DFT results

ordered Ta0.5Nb0.5N [P-3m1], neutral N vacancy (next to 6 Nb), biaxial ε∥ = +1.2% on (0001), 32 atoms/cell | DFT (PBE) | average outward displacement of the defect's nearest neighbors: -0.007 Å | largest atomic shift in the host crystal: 0.039 Å
Li2TaNbO6 [R3], neutral Nb vacancy, simulation box of 40 atoms | DFT (r2SCAN) | average outward displacement of the defect's nearest neighbors: 0.252 Å | largest atomic shift in the host crystal: 0.680 Å
ZrSSe [P3m1], neutral S-on-Se antisite (site 1 of 3), 36-atom cell | r2SCAN+D3(BJ) | average outward displacement of the defect's nearest neighbors: -0.026 Å | largest atomic shift in the host crystal: 0.028 Å
Ca3PbF8 [Pm-3m], neutral F vacancy, 24-atom cell | DFT (PBE) | average outward displacement of the defect's nearest neighbors: -0.041 Å | largest atomic shift in the host crystal: 0.323 Å
W2MoSi6 [Fmmm], neutral W vacancy, 27-atom cell | DFT (PBE) | average outward displacement of the defect's nearest neighbors: -0.027 Å | largest atomic shift in the host crystal: 0.043 Å
Zr2GeSiO8 [I-4], neutral Zr vacancy (site 2 of 2), simulation box of 24 atoms | DFT (PBE) | average outward displacement of the defect's nearest neighbors: 0.138 Å | largest atomic shift in the host crystal: 0.292 Å
Cs4Au6S5 [P31m], neutral Au antisite on the S site (3-fold site), simulation box of 30 atoms | DFT (PBEsol) | average outward displacement of the defect's nearest neighbors: -0.524 Å | largest atomic shift in the host crystal: 0.644 Å
LiNbO3-type ZnGeO3 [R3c], neutral Zn-on-Ge antisite, 40-atom cell | DFT (PBEsol) | average outward displacement of the defect's nearest neighbors: 0.116 Å | largest atomic shift in the host crystal: 0.232 Å
VW2NbS8 [Pmm2], neutral S vacancy (site 4 of 4), simulation box of 24 atoms | PBE+D3(BJ) | average outward displacement of the defect's nearest neighbors: 0.173 Å | largest atomic shift in the host crystal: 0.473 Å
InGaAl2O6 [R3], neutral In-on-Ga antisite, 40-atom cell | DFT (PBE) | average outward displacement of the defect's nearest neighbors: 0.104 Å | largest atomic shift in the host crystal: 0.162 Å
CdHgZnTe3 [P3m1], neutral Hg antisite on the Te site (next to 3 Hg and 1 Zn), -2.4% biaxial epitaxial strain on (0001) (ordered-phase indexing), 24-atom simulation cell | DFT (PBEsol) | average outward displacement of the defect's nearest neighbors: -0.076 Å | largest atomic shift in the host crystal: 1.502 Å
TiVO4 [P-42_1m], neutral vanadium antisite on the Ti site, simulation box of 24 atoms | DFT (PBEsol) | average outward displacement of the defect's nearest neighbors: -0.032 Å | largest atomic shift in the host crystal: 0.090 Å
pyrite-type RuS2 [Pa-3], neutral S vacancy, 24-atom cell | DFT (r2SCAN) | average outward displacement of the defect's nearest neighbors: -0.008 Å | largest atomic shift in the host crystal: 0.296 Å
Ge3Si [R3m], neutral Si vacancy, 28-atom cell | DFT (PBEsol) | average outward displacement of the defect's nearest neighbors: -0.359 Å | largest atomic shift in the host crystal: 0.568 Å
RhAl2 [P4/mmm], neutral Al vacancy, simulation box of 24 atoms | DFT (r2SCAN) | average outward displacement of the defect's nearest neighbors: -0.038 Å | largest atomic shift in the host crystal: 0.119 Å
Ba2SrTi3O9 [P4mm], neutral O vacancy (site 6 of 6), 30-atom cell | DFT (LDA) | average outward displacement of the defect's nearest neighbors: 0.173 Å | largest atomic shift in the host crystal: 0.216 Å